* KH3As4O12 [P1]: r2SCAN shifted to the HSE06 gap onset of direct absorption at 1 per μm 5.41 eV, calculated onset above band gap 0.24 eV, onset of direct absorption at 10 per μm 6.26 eV, direct absorption at 589 nm 0.00 per μm, efficiency of an ideal solar cell 0.5 μm thick by direct absorption 0.0 %
* LiYCoF6 [P4_2nm]: r2SCAN+U shifted to the HSE06 gap onset of direct absorption at 1 per μm 7.71 eV, calculated onset above band gap 2.46 eV, onset of direct absorption at 10 per μm 7.95 eV, direct absorption at 589 nm 0.00 per μm, efficiency of an ideal solar cell 0.5 μm thick by direct absorption 0.0 %
* KZnScCl6 [P-31c]: r2SCAN+rVV10 shifted to the HSE06 gap onset of direct absorption at 1 per μm 5.34 eV, calculated onset above band gap 0.02 eV, onset of direct absorption at 10 per μm 5.70 eV, direct absorption at 589 nm 0.00 per μm, efficiency of an ideal solar cell 0.5 μm thick by direct absorption 0.0 %
* alpha-Li5AlO4: r2SCAN shifted to the HSE06 gap onset of direct absorption at 1 per μm 6.78 eV, calculated onset above band gap 0.15 eV, onset of direct absorption at 10 per μm 7.19 eV, direct absorption at 589 nm 0.00 per μm, efficiency of an ideal solar cell 0.5 μm thick by direct absorption 0.0 %
* K2Pb3Cl8 [C2/m]: r2SCAN+rVV10 shifted to the HSE06 gap onset of direct absorption at 1 per μm 4.69 eV, calculated onset above band gap 0.34 eV, onset of direct absorption at 10 per μm 5.25 eV, direct absorption at 589 nm 0.00 per μm, efficiency of an ideal solar cell 0.5 μm thick by direct absorption 0.0 %
* C4H6N2O3 [P2_12_12_1]: r2SCAN+rVV10 shifted to the HSE06 gap onset of direct absorption at 1 per μm 4.99 eV, calculated onset above band gap 0.05 eV, onset of direct absorption at 10 per μm 5.38 eV, direct absorption at 589 nm 0.00 per μm, efficiency of an ideal solar cell 0.5 μm thick by direct absorption 0.0 %
* UO2(H2AsO4)2·H2O [C2/c]: r2SCAN+rVV10 shifted to the HSE06 gap onset of direct absorption at 1 per μm 4.89 eV, calculated onset above band gap 0.07 eV, onset of direct absorption at 10 per μm 5.32 eV, direct absorption at 589 nm 0.00 per μm, efficiency of an ideal solar cell 0.5 μm thick by direct absorption 0.0 %
* LiGaH3 [P2_1/c]: r2SCAN shifted to the HSE06 gap onset of direct absorption at 1 per μm 4.69 eV, calculated onset above band gap 0.73 eV, onset of direct absorption at 10 per μm 4.92 eV, direct absorption at 589 nm 0.00 per μm, efficiency of an ideal solar cell 0.5 μm thick by direct absorption 0.0 %
* PaOBr3 [C2/m]: r2SCAN+rVV10 shifted to the HSE06 gap onset of direct absorption at 1 per μm 3.15 eV, calculated onset above band gap 0.02 eV, onset of direct absorption at 10 per μm 3.61 eV, direct absorption at 589 nm 0.00 per μm, efficiency of an ideal solar cell 0.5 μm thick by direct absorption 3.0 %
* Bi2CoTiO6 [R3]: r2SCAN+U shifted to the HSE06 gap onset of direct absorption at 1 per μm 3.67 eV, calculated onset above band gap 0.20 eV, onset of direct absorption at 10 per μm 3.76 eV, direct absorption at 589 nm 0.00 per μm, efficiency of an ideal solar cell 0.5 μm thick by direct absorption 0.6 %
* LiBi(CO3)2 [R-3]: r2SCAN shifted to the HSE06 gap+SOC onset of direct absorption at 1 per μm 4.43 eV, calculated onset above band gap 0.09 eV, onset of direct absorption at 10 per μm 4.43 eV, direct absorption at 589 nm 0.00 per μm, efficiency of an ideal solar cell 0.5 μm thick by direct absorption 0.0 %
* LiNbO3 [P4mm]: r2SCAN shifted to the HSE06 gap onset of direct absorption at 1 per μm 4.17 eV, calculated onset above band gap 0.73 eV, onset of direct absorption at 10 per μm 5.21 eV, direct absorption at 589 nm 0.00 per μm, efficiency of an ideal solar cell 0.5 μm thick by direct absorption 0.0 %